* BaCu₄P₂ in R3̄m, no. 166, (0001) in-plane biaxial strain of -3%: r²SCAN lattice strain perpendicular to the (0001) planes 2.213 %
* cadmium metastannate in R3̄c, no. 167, (0001) in-plane biaxial strain of -1%: r²SCAN lattice strain perpendicular to the (0001) planes 1.020 %